Simulation summary

## Si2CN4 (Aea2), Fe on Si's site
DD-RSH-CAM results
remark: the carriers may be the host's own; a charge may not be stable; this method missed its lab check
most positive stable charge state: 2 e

## isolated Au atom adsorbed on 1L-MoS₂ at +3% biaxial strain
transition-state theory on PBEsol results
remark: the same calculation in r2SCAN+rVV10 missed its lab check on barriers; the prefactor is assumed, and may be tenfold off; only a scale, as the barrier is under 3 kT
jump rate per path along the easiest diffusion direction at 25 °C: 1.3e+12 s⁻¹
jump rate per path along the easiest diffusion direction at 100 °C: 2.2e+12 s⁻¹
jump rate per path along the easiest diffusion direction at 250 °C: 4.5e+12 s⁻¹
jump rate per path along the easiest diffusion direction at 400 °C: 7e+12 s⁻¹

## vacant O site with H introduced at the defect near the boundary between Al₂O₃ and (001)-oriented Ge, depth 0.4 Å into a-Al₂O₃ above interface 1, the upper Ge(001) face
HISS results
remark: one site in one model; includes a wider rearrangement of the stack; its rebonding leaves an atom further out short of a bond; not checked against measurements
E_b(H) at constant q = 0 (vs. free H atom, E_b > 0 means bound): 2.46 eV
hydrogen binding energy referenced to the free atom for a Fermi level at the germanium conduction band edge (positive when bound): 3.14 eV

## thermal ALD Pt on Pt(111), pulse sequence PtF₆ → CH₃CH₂I → H₂, doses: 10 Pa for 2 s then 100 Pa for 10 s then 100 Pa for 10 s, with 5 s purges
a mean-field microkinetic model on rev-vdW-DF2 (worse than guessing on published processes) results
remark: this model missed its lab check; the precursor may go on decomposing, so the real window may end far lower; the film may be impure; by-products leave only because the model's crowding weakens their binding
ALD process window, max. temperature (50–400 °C scanned): 100 °C

## beta-Si₃N₄ (P6₃/m), H in an interstitial position next to a C substitutional on N, N site with Si coordination number 3 and average bond distance 1.74 Å, supercell moment 1 μB for charge -1, 0 μB for charge -2, metastable atomic arrangement for charge -1
HISS results
remark: one charge is never the lowest (negative U); the pair isn't bound at some charges; this method missed its lab check
double acceptor level (-1/-2) above E_v: 3.78 eV
double acceptor level (-1/-2) below E_c: 2.84 eV

## decomposition of W(CH₃)₆* to W(CH₃)₅* + CH₃* on t-WSi₂(112) with Si termination and a precoverage of 14.5 Si/nm², simulation cell of 1.24 nm² in the surface plane
r²SCAN+rVV10//rev-vdW-DF2 results
remark: the same calculation in rev-vdW-DF2 missed its lab check on clean surfaces' barriers; the search may have missed a lower arrangement of the layer; it binds differently on the clean surface
transition-state destabilisation relative to the clean surface, both energies referenced to the gas (positive = less stable): 0.56 eV

## InP, C substitutional on P next to a C substitutional on P, charge +1, spin 1/2, about Cs symmetry, nucleus: C with 1 C at 1.26 Å and 1 In at 2.35 Å, part of the defect, 4.14 Å from the atom with the most spin
HSE06 results
remark: this charge is never the stable one
smallest-magnitude principal component of the carbon-13 HFC tensor: -4.29 MHz
principal ¹³C hyperfine coupling constant of intermediate magnitude: -4.57 MHz
¹³C hyperfine tensor eigenvalue with the largest absolute value: -4.72 MHz
core spin-polarisation contribution to the ¹³C Fermi contact term: 0.15 MHz

## the transition state of the gas-phase protolysis AlH(C2H5)2 + H2 → AlH2(C2H5) + C2H6, singlet path
ωB97X-D3(BJ) results
H···C separation in the nascent bond: 1.50 Å
MBO of the forming H–C bond: 0.27

## amorphous multicomponent oxide with In, Ga and Zn cations in a mole ratio of 1:3:6, O atom (bonded to 1 Ga and 3 Zn at 1.85 to 2.08 Å), pristine, quenched model 6
HSE06 on r²SCAN geometries results
remark: such values missed their lab check; a learned potential made the glass
¹⁷O quadrupolar coupling constant C_Q: -4.16 MHz

## amorphous ternary oxide containing indium and gallium in a mole ratio of 1 to 2, Ga atom (bonded to 5 O; 3.90 Å from the defect) at an O vacancy (charge 0; the missing O was bonded to 2 In and 1 Ga; nearest metals Ga at 1.6 Å, In at 1.7 Å, In at 2.7 Å, In at 2.9 Å and Ga at 3.4 Å)
HSE06 on r²SCAN geometries results
remark: such values missed their lab check; a learned potential made the glass
⁷¹Ga quadrupole coupling constant (C_Q): 19.5 MHz

## hexagonal GaN (P6₃mc), S_N at the perfect basal screw dislocation, Burgers vector 1/3⟨11-20⟩, line along ⟨11-20⟩, core structure: shuffle set, in the middle of a six-membered ring, one defect per 12.7 Å of line
r2SCAN results
remark: this method missed its lab check in Si
binding energy to the dislocation (positive = attractive) at a Fermi level 0.16 eV above the VBM: 0.93 eV
binding energy to the dislocation (positive = attractive) at a Fermi level 2.15 eV above the VBM: 0.93 eV

## a-InGaZnO₄ (6.9 OH/nm²), band of the antisymmetric Al-C stretch of CH3 bonded to Al (mixed with the skeletal bend at Al bonded to two C and two O; one mode per cell) at the reacting site before the step O-H* + O-AlMe2* → (O)2AlMe* + CH4 (earlier: AlMe3 monomer binds at O-H and loses Me as CH4), lateral cell size 1.2 nm²
rev-vdW-DF2 results
remark: one small patch, and a learned potential made the glass
⟨d⟩ of the stretching bonds: 1.978 Å